Calculations on HgCdBeSe3 (P3m1) (-0.5% biaxial strain in the (0001) plane) with GLLB-SC yield an effective mass of electrons of 0.09 m0.

With rev-vdW-DF2, we obtain for S (Cmcm) (at 4.5 GPa) an effective mass of electrons of 0.46 m0.

With DFT-PBEsol, we obtain for VLi3SSe3 (R3m) an effective mass of electrons of 2.00 m0.

Calculations on MgSiAsP (P1) (P1 order with 58% unlike pairs) with DFT (LDA) yield an effective mass of electrons of 0.34 m0.

With DFT-PBEsol, we obtain for Cd4Na2KCsP4 (I4mm) (remark: doubtful: the gap is so narrow that the bands may be inverted) an effective mass of electrons of 0.06 m0.

With DFT-PBEsol, we obtain for Cd3BeSeTe3 (Amm2) an effective mass of electrons of 0.09 m0.

Calculations on F (R-3m) (at 6 GPa) with vdW-DF2 yield an effective mass of electrons of 1.05 m0.

With DFT-PBEsol, we obtain for Mg6SnO8 (Fm-3m) (+1.5% biaxial strain in the (001) plane) an effective mass of electrons of 0.33 m0.

With DFT-PBEsol, we obtain for Zn2Mg4Ba3Sb6 (P31m) (-1.6% uniaxial strain along [11-20]) an effective mass of electrons of 0.30 m0.

With TASK, we obtain for chalcopyrite MgGeAs2 (+2.4% biaxial strain in the (100) plane, other dimensions held) an effective mass of electrons of 0.16 m0.

Calculations on MgSrO4 (C2) (+1.5% biaxial strain in the (100) plane, other dimensions held) with DFT-PBEsol yield an effective mass of electrons of 1.27 m0.

With DFT-HSE06, we obtain for CsRb3Pd2H8 (P-4) (at 2 GPa) an effective mass of electrons of 0.98 m0.

Calculations on C2H4N2Te2 (P21/c) with DFT (LDA) yield an effective mass of electrons of 1.10 m0.

Calculations on AlK3P2 (C2/c) with DFT-PBEsol yield an effective mass of electrons of 0.31 m0.

With DFT-r2SCAN, we obtain for TlBi2S4Cl (C2/m) (at 1.5 GPa) an effective mass of electrons of 0.31 m0.

Calculations on zinc-blende Si0.5Sn0.5 (-0.75% biaxial strain in the (111) plane) with rMS-RPBEl yield an effective mass of electrons of 0.14 m0.

With DFT-r2SCAN, we obtain for ordered TiI2.5Br0.5 (Cm) (remark: doubtful) an effective mass of electrons of 2.13 m0.

Calculations on Hg2PbSTe2 (Imm2) with DFT-PBEsol yield an effective mass of electrons of 0.21 m0.

With mBJ, we obtain for YLaRb2O4 (P2/m) (remark: doubtful) an effective mass of electrons of 3.56 m0.

Calculations on KCsTeSe (P3m1) (+1.2% uniaxial strain along [11-20]) with SCAN yield an effective mass of electrons of 0.37 m0.

With mBEEF, we obtain for C38H40Cl6N6O2S2 (P-1) (at 0.5 GPa) (remark: doubtful) an effective mass of electrons of 1.12 m0.

Calculations on ordered Sr0.25Ca0.75Po (Pm-3m) (+1% biaxial strain in the (110) plane) with DFT-PBEsol yield an effective mass of electrons of 0.33 m0.

Calculations on h-BN (P6_3/mmc) (+1.5% uniaxial strain along [1-100]) with r2SCAN+rVV10 yield an effective mass of electrons of 0.54 m0.

Calculations on Na4ZnMgSi2Se8 (Amm2) (at 1 GPa) with DFT-PBEsol yield an effective mass of electrons of 0.21 m0.